According to RPBE, diffusion of the Al self-interstitial along the Σ5 (310)[001] symmetric tilt grain boundary in CsCl-type IrAl (remark: not checked against measurements) has a defect segregation energy with respect to bulk IrAl (negative = bound) of -7.16 eV.